First-principles data

rhombohedral ReMnNi2O6 in R3, #146; r²SCAN; density 7.54 g/cm³; energy above competing phases 62 meV/atom; cohesive energy 5.25 eV/atom